Calculated properties

r2SCAN ΔSCF predicts that Si on Ga's site next to Te on P's site in zinc-blende GaP (space group F-43m) (charge 0, atom: Te with 3 Ga at 2.61 Å, part of the defect) (remark: such values missed their lab check, which had only other elements; one k-point can split like atoms by about 0.3 eV) has a Te 3d core-level binding energy shift relative to substitutional Te on the P site in charge state +1 of -0.78 eV, a Te 3d initial-state CLS vs. Te_P (q = +1) of -0.82 eV and a final-state screening term in ΔE_B(Te 3d) relative to Te_P(q = +1) of 0.04 eV.
r2SCAN ΔSCF gives a vacancy of Cd next to a vacancy of Te in zinc-blende CdTe (space group F-43m) (charge 0, atom: Te with 3 Cd at 2.77 to 2.79 Å, 2.5 Å from the defect) (remark: such values missed their lab check, which had only other elements) a Te 3d core-level shift (CLS) referenced to the ideal bulk crystal of -0.51 eV, an initial-state Te 3d binding-energy shift with respect to the pristine crystal of -0.54 eV and a ΔE_B(Te 3d) due to final-state effects (vs. the pristine host) of 0.03 eV.